crystal	method	Zr-C distance in the transition state (breaking bond) [Å]	magnitude of the transition state's imaginary frequency (rigid slab) [cm-1]	net Bader charge on the adsorbate in the transition state [e]	zero-point correction to the forward barrier [eV]
reaction Zr(CH3)(Cp)* → Zr(Cp)* + CH3* on Si-terminated ZrSi2(021) (axes c < a < b)	rev-vdW-DF2	3.16	59	0.25	0.01